DFT results

crystal  case  functional  remark  result
MoO(OH)* + H* → MoO* + H2O* on Mo(111)  -  harmonic transition-state theory on RPBE//rev-vdW-DF2  the saddle is only one stage's, and another may be higher; DFT didn't follow the whole path  common logarithm of the rate constant of the forward reaction in s⁻¹ per site, at 200 °C and unit coverages -7.9; common logarithm of the rate constant of the forward reaction in s⁻¹ per site, at 300 °C and unit coverages -4.2; common logarithm of the rate constant of the forward reaction in s⁻¹ per site, at 400 °C and unit coverages -1.6; log10 of the reverse rate constant in s⁻¹ at 300 °C, per site at unit coverages 5.8
reaction Ru(EtCp)(dmpd)* + O* → Ru(CH3C(CH)CHC(CH2)CH3)(EtCp)* + OH* on Ru(10-15)  dmpd: 2,4-dimethylpentadienyl  harmonic transition-state theory on r2SCAN+rVV10//rev-vdW-DF2  the same calculation in rev-vdW-DF2 missed its lab check on barriers; a lower minimum lies just before the saddle  common logarithm of the rate constant of the forward reaction in s⁻¹ per site, at 200 °C and unit coverages 12.5; common logarithm of the rate constant of the forward reaction in s⁻¹ per site, at 300 °C and unit coverages 12.5; common logarithm of the rate constant of the forward reaction in s⁻¹ per site, at 400 °C and unit coverages 12.5
the reaction SiCl2CH3* → CH3* + SiCl2* on Co(0001)  -  harmonic transition-state theory on RPBE//rev-vdW-DF2  -  log10 kf(200 °C) in s⁻¹ 2.8; log10 kf(300 °C) in s⁻¹ 4.4; log10 kf(400 °C) in s⁻¹ 5.6; log10 of the reverse rate constant in s⁻¹ at 300 °C, per site at unit coverages 6.8
the reaction BHOC(CH3)(CHC(CH3)(O))* → acac* + BH* on Rh(111)  acac: acetylacetonate  harmonic transition-state theory on r2SCAN+rVV10//rev-vdW-DF2  the same calculation in rev-vdW-DF2 missed its lab check on barriers; the slab's lower magnetic state isn't used  log10 kf(200 °C) in s⁻¹ 0.0; log10 kf(300 °C) in s⁻¹ 2.4; log10 kf(400 °C) in s⁻¹ 4.0; log10 of the reverse rate constant in s⁻¹ at 300 °C, per site at unit coverages 7.2
SiI3* -> SiI2* + I* on IrSi(011) with Si termination, in the b < a < c setting  -  harmonic transition-state theory on r2SCAN+rVV10//rev-vdW-DF2  the same calculation in rev-vdW-DF2 missed its lab check on barriers; the saddle has no imaginary mode on a rigid slab  log10 kf(200 °C) in s⁻¹ 12.2; log10 kf(300 °C) in s⁻¹ 12.2; log10 kf(400 °C) in s⁻¹ 12.2; log10 of the reverse rate constant in s⁻¹ at 300 °C, per site at unit coverages 5.0
reaction of Al(CH3CH(CH2)CH3)3Cl* with RuCl3* to form Al(CH3CH(CH2)CH3)2Cl* and Ru(CH3CH(CH2)CH3)Cl3* on aluminum-terminated RuAl(100)  -  harmonic transition-state theory on rev-vdW-DF2  this method missed its lab check on barriers; a bond is so stretched that an adsorbate may be little more than its pieces; the barrier may be far too high, as the path may not begin at the reactant's lowest pose; only an estimate, as no saddle converged  common logarithm of the rate constant of the forward reaction in s⁻¹ per site, at 200 °C and unit coverages 2.0; common logarithm of the rate constant of the forward reaction in s⁻¹ per site, at 300 °C and unit coverages 3.7; common logarithm of the rate constant of the forward reaction in s⁻¹ per site, at 400 °C and unit coverages 4.9
reaction Rh(PF3)2* → Rh(PF3)* + PF3* on Si-terminated MnP-type RhSi(011) (axes b < a < c)  -  harmonic transition-state theory on r2SCAN+rVV10//rev-vdW-DF2  the same calculation in rev-vdW-DF2 missed its lab check on barriers  log10 kf(200 °C) in s⁻¹ -3.5; log10 kf(300 °C) in s⁻¹ -0.7; log10 kf(400 °C) in s⁻¹ 1.3; log10 of the reverse rate constant in s⁻¹ at 300 °C, per site at unit coverages 5.2
F loss from SiHF* to give SiH* and F* on Si-terminated C49-TiSi2(021) (a axis shortest, b axis longest)  -  harmonic transition-state theory on rev-vdW-DF2  this method missed its lab check on barriers  log10 kf(200 °C) in s⁻¹ 6.8; log10 kf(300 °C) in s⁻¹ 7.9; log10 kf(400 °C) in s⁻¹ 8.6; log10 of the reverse rate constant in s⁻¹ at 300 °C, per site at unit coverages 5.5
Mo(NH2)Cl4* dissociation to Mo(NH2)Cl3* and Cl* on the Mo/N termination of β-Mo2N(001)  -  harmonic transition-state theory on optB88-vdW//rev-vdW-DF2  the same calculation in rev-vdW-DF2 missed its lab check on barriers  log10 kf(200 °C) in s⁻¹ 10.3; log10 kf(300 °C) in s⁻¹ 10.8; log10 kf(400 °C) in s⁻¹ 11.1; log10 of the reverse rate constant in s⁻¹ at 300 °C, per site at unit coverages 4.1
reaction Ir(acac)(CO)2* → Ir(acac)(CO)* + CO* on Ir(111) precovered with 7.4 Si per nm²  1.61 nm² cell, acac: acetylacetonate  harmonic transition-state theory on r2SCAN+rVV10//rev-vdW-DF2  the same calculation in rev-vdW-DF2 missed its lab check on clean surfaces' barriers; only an estimate, as no saddle converged; may be too fast, as any rise to the separated fragments isn't counted  log10 kf(200 °C) in s⁻¹ 6.7; log10 kf(300 °C) in s⁻¹ 7.9; log10 kf(400 °C) in s⁻¹ 8.8; log10 of the reactive sticking probability at 300 °C 0.0
dissociation step *SiF2(CH3)2 → *SiF2CH3 + *CH3 on the (110) facet of W  -  harmonic transition-state theory on r2SCAN+rVV10//rev-vdW-DF2  the same calculation in rev-vdW-DF2 missed its lab check on barriers; the saddle is mainly another motion than the bond's breaking  log10 kf(200 °C) in s⁻¹ 6.5; log10 kf(300 °C) in s⁻¹ 7.3; log10 kf(400 °C) in s⁻¹ 7.8; log10 of the reverse rate constant in s⁻¹ at 300 °C, per site at unit coverages -3.9; log10 of the reactive sticking probability at 300 °C -4.0